Computed values

Formula	Symmetry	System	observed	Functional	Remark	Result
polar orthorhombic zirconia	-	-1% (001) biaxial strain	-	LDA	-	hole mass (harmonic mean over directions) 2.027 m_e
Cd3Hg3Zn2Se8	Cmm2	+2.4% biaxial strain in the (001) plane	-	Stillinger-Weber (force field)	-	lowest optical phonon at the zone centre (negative if imaginary) 52.20 cm⁻¹
tantalum pentoxide	Cmmm	-	Ta2O5 (phase not stated): band gap 3.9 eV	GW (G₀W₀@PBE)	-	calculated band gap 3.3 eV
Li₄Cu₂GeSb	P4̄m2	+1.2% (100) biaxial strain	-	MACE-MPA-0 (machine-learned potential)	-	energy relative to the unstrained cell 1.783 meV/atom; mean in-plane stress, positive in tension 1.585 GPa
AgFeC₂O₆	R3̄	-	-	PBE0	not the ground state	magnetic moment 0.5 μB/atom
ScIn₂Fe₃O₉	Cmc2₁	-	-	PBE+U	-	formation energy -2.1 eV/atom
lanthanum oxide	P3̄m1	same cell size and shape as Y₂O₃	-	PBE	-	lowest optical phonon at the zone centre (negative if imaginary) 124.2 cm⁻¹; mean electronic relative permittivity 5.014
GaBNAs	P-6m2	-	-	PBE+D3(BJ)	-	hole mass (harmonic mean over directions) 0.199 m_e; shear modulus (Hill average) 42.32 GPa; Young's modulus (Hill average) 106.7 GPa; elastic constant C11 378.8 GPa; elastic constant C12 131.6 GPa
akimotoite (MgSiO3)	R-3	+3% biaxial strain in the (0001) plane	unstrained MgSiO3 (enstatite, Pbca): band gap 8.8 eV (300 K, normal-incidence specular reflectance)	HSE06@PBE	-	calculated smallest direct gap 7.236 eV
ordered Hf₀.₇₅Zr₀.₂₅	Pmm2	0.5 GPa	-	PET-OMat-S (machine-learned potential)	-	volume 23 Å³/atom
MnFe₂	Fmmm	-3% (001) biaxial strain	-	r²SCAN	-	magnetic moment 1.8 μB/atom
MoSTe	R3m	+2% strain applied along the [11̄00] axis	-	LDA	-	calculated smallest direct gap 1.332 eV
AuAlOSe	P4/nmm	-	-	PBEsol	-	density 8.316 g/cm³; mean distance to the nearest neighbour 2.224 Å; lattice constant a 3.697 Å; lattice constant c 9.317 Å; mean distance from the O site to its 3 nearest neighbours 1.959 Å
Ni3AgCuIn	P-6m2	-	-	PBE	doubtful: it includes the strain energy of another functional's geometry	formation energy 0.2 eV/atom
YAg2	I4/mmm	on the lattice of ScAg2	-	PBE	-	density of states within about 0.2 eV of the Fermi level 0.390 states/eV per atom; mean Fermi velocity 5.907 10⁵ m/s
Ti3Ta2Nb2N7	R3m	-	-	PET-OMAD-S (machine-learned potential)	-	lowest optical phonon at the zone centre (negative if imaginary) 72.69 cm⁻¹